Calculated properties

Within r²SCAN, BaCu2As4 [Fddd] is found to have a wavelength at the reflectance minimum of 450 nm and a reflectance at the local minimum of the reflection spectrum of 40 %.
Within r²SCAN, Tm5Ge3C [P6_3/mcm] is found to have a wavelength at the reflectance minimum of 660 nm and a reflectance at the local minimum of the reflection spectrum of 40 %.
Ti3Co2Zn3 [P-62m] was studied in r²SCAN, where its wavelength at the reflectance minimum equals 460 nm and its reflectance at the local minimum of the reflection spectrum equals 51 %.
Within r²SCAN, ZrTiMn2 [P4/mmm] is found to have a wavelength at the reflectance minimum of 500 nm and a reflectance at the local minimum of the reflection spectrum of 41 %.
Sc2Ir3Al [P6_3/mmc] was studied in r²SCAN, where its wavelength at the reflectance minimum equals 540 nm and its reflectance at the local minimum of the reflection spectrum equals 48 %.
BaCu2AlSe4 [I222] was studied in r²SCAN+rVV10, where its wavelength at the reflectance minimum equals 710 nm and its reflectance at the local minimum of the reflection spectrum equals 12 %.
NdPtSb [P6_3mc] was studied in r²SCAN, where its wavelength at the reflectance minimum equals 410 nm and its reflectance at the local minimum of the reflection spectrum equals 37 %.
C15 YIr2 was studied in r²SCAN, where its wavelength at the reflectance minimum equals 740 nm and its reflectance at the local minimum of the reflection spectrum equals 62 %.
SrScMg4 [F-43m] was studied in r²SCAN, where its wavelength at the reflectance minimum equals 630 nm and its reflectance at the local minimum of the reflection spectrum equals 36 %.
Within r²SCAN, Y3MgZn2 [P4/mmm] is found to have a wavelength at the reflectance minimum of 420 nm and a reflectance at the local minimum of the reflection spectrum of 47 %.
Sr2PdPtIn4 [Amm2] was studied in r²SCAN, where its wavelength at the reflectance minimum equals 600 nm and its reflectance at the local minimum of the reflection spectrum equals 50 %.
Within r²SCAN, SrLaPt2In4 [Amm2] is found to have a wavelength at the reflectance minimum of 620 nm and a reflectance at the local minimum of the reflection spectrum of 51 %.
Within r²SCAN, La2Ir3ZnAl4 [P-4m2] is found to have a wavelength at the reflectance minimum of 580 nm and a reflectance at the local minimum of the reflection spectrum of 52 %.
Sc5TiIr6 [Immm] was studied in r²SCAN, where its wavelength at the reflectance minimum equals 460 nm and its reflectance at the local minimum of the reflection spectrum equals 37 %.
Sr2Au2In [P4/mbm] was studied in r²SCAN, where its wavelength at the reflectance minimum equals 520 nm and its reflectance at the local minimum of the reflection spectrum equals 50 %.
Pt2HfIn [P63/mmc] was studied in r²SCAN, where its wavelength at the reflectance minimum equals 600 nm and its reflectance at the local minimum of the reflection spectrum equals 33 %.